Ga$_{2}$O$_{3}$ glass, reaction Ga-O + NH3 → Ga-NH2 + H-O of one molecule with one Ga-O bond, at one 1.79 Å bond picked for a low transition state and for a low product, with the attacked Ga bonded to 4 O, and the leaving O to 2 Ga at an angle of 103° to the bond, at the transition state by r²SCAN+rVV10 (remark: a learned potential made the glass; other bonds change too; the attacked bond doesn't fully break) → net Bader charge of the gallium atom under attack 1.89 e, Bader charge of the leaving oxygen -1.28 e, Bader charge on the N atom of the molecule -1.38 e, Bader charge on the transferred H atom 0.61 e
InGaZnO$_{4}$ glass, reaction Ga-O + H2O → Ga-OH + H-O of one molecule with one Ga-O bond, TS, representative 1.84 Å bond, attacked Ga with 4 O neighbours, leaving O with 2 Ga + 1 Zn neighbours at 115° and 122° to the bond by r²SCAN+rVV10 (remark: a learned potential made the glass; other bonds change too; the attacked bond doesn't fully break; a higher saddle may lie on the way) → net Bader charge of the gallium atom under attack 1.92 e, Bader charge of the leaving oxygen -1.30 e, Bader charge on the O atom of the molecule -1.30 e, Bader charge on the transferred H atom 0.61 e